At the r2SCAN+rVV10 level, RbTlS4 (P1) shows an electron DOS effective mass of 1.4 m_0, an effective conduction band density of states (300 K) of 4e+19 cm^-3, a gap to the next-higher conduction band of 0.75 eV, a hole effective mass mp* of 2.3 m_0, a hole density-of-states effective mass of 6.5 m_0 and an effective valence band density of states (300 K) of 4.1e+20 cm^-3.
According to r²SCAN, V3Cr (R-3m, #166) has a ρ × λ (worst axis) of 10.6 ×10⁻¹⁶ Ω m².
At the r2SCAN shifted to the HSE06 gap level, Pb2RhF8 (P-1) shows a calculated blueshift of the absorption onset from the bandgap of 0.13 eV, a direct-transition absorption onset at α = 10 × 10⁴ cm⁻¹ of 4.36 eV, a direct absorption coefficient at 589 nm of 2.4 per μm and an ideal PCE at 0.5 μm absorber thickness (direct transitions only) of 15.8 %.
At the r²SCAN level, LaNiN (P4_2/mmc, #131) shows an intraband plasma frequency of 1.80 eV, a root mean square (RMS) electron velocity on the Fermi surface of 2.59 ×10⁵ m/s, a ρ·λ of 44.0 ×10⁻¹⁶ Ω m², an ωp,min of 1.67 eV, a maximum plasma energy ħω_p of 2.05 eV and a ρλ product along the best axis of 37.9 ×10⁻¹⁶ Ω m².
At the r²SCAN level, BaLa3Mg4 (Pmmm, #47) shows an intraband plasma frequency of 2.68 eV, a root mean square (RMS) electron velocity on the Fermi surface of 3.15 ×10⁵ m/s, a ρ·λ of 24.2 ×10⁻¹⁶ Ω m², an ωp,min of 2.50 eV, a maximum plasma energy ħω_p of 2.97 eV and a ρλ product along the best axis of 18.8 ×10⁻¹⁶ Ω m².
At the r²SCAN level, Ti8NbMo2 (C2/m) shows a net magnetization of 0.00 μ_B/atom.
According to r2SCAN+rVV10, InBiPo (Pnma, #62) has a size of the Bi NMR quadrupolar coupling CQ of 158 MHz, a max. NQR freq. (Bi) of 26.3 MHz, an electric field gradient Vzz at Po of -19.1 ×10²¹ V/m² and a polonium electric field gradient (EFG) asymmetry parameter of 0.80.
At the r²SCAN level, ScMg2Zr4 (Cmmm) shows a R at λ = 450 nm of 59 %, a R at λ = 550 nm of 58 %, a R at λ = 633 nm of 60 % and a R at λ = 650 nm of 61 %.
At the r²SCAN level, Sr2ErRuO6 double perovskite shows a 11 component of the elastic stiffness tensor in Voigt notation of 243 GPa, a 12 component of the elastic stiffness tensor in Voigt notation of 132 GPa, a 13 component of the elastic stiffness tensor in Voigt notation of 97.2 GPa, a 22 component of the elastic stiffness tensor in Voigt notation of 244 GPa, a 23 component of the elastic stiffness tensor in Voigt notation of 81.1 GPa and a 33 component of the elastic stiffness tensor in Voigt notation of 291 GPa.
According to r²SCAN, MgPd6Ga5 (Cmmm, #65) has an ε′(633 nm) of -7.1 and a dielectric loss factor ε″ at 633 nm wavelength of 4.9.
At the r²SCAN level, YPd4Al8 (I4/mmm, #139) shows an electronic DOS at the Fermi energy of 0.25 per eV per atom.
At the HSE level, NiPt3O6 (Cmmm, #65) shows a largest unsigned sphere-projected magnetic moment among nickel sites of 1.75 Bohr magnetons.
According to r2SCAN+rVV10, Rb3Ce2ScSe6 (C2/m, #12) has an E_f of -1.95 eV atom⁻¹.
At the r2SCAN+U level, alpha-chromic phosphate shows an incompressibility of 121 GPa.
According to r²SCAN, MgCoRhSn (F-43m, #216) has a maximum spin moment within an atomic sphere of 1.42 Bohr magnetons.
At the r²SCAN level, RhPd (P3m1, #156) shows a L* (CIELAB colour) of 90, a CIELAB red-green coordinate a* of 1, a CIELAB b* (+ yellow, − blue) of 1 and a CIELAB chroma of 1.